{"compound": "zinc-blende gallium(III) phosphide", "space_group": "F-43m", "method": "GGA-PBEsol", "diagonal element of the isotropic on-site force-constant matrix of Ga [eV/Å²]": 10.6}
{"compound": "zinc-blende aluminium phosphide", "space_group": "F-43m", "system": "gallium on the aluminum site, uncharged", "method": "GGA-PBEsol", "diagonal element of the isotropic on-site force-constant matrix of Ga [eV/Å²]": 9.9}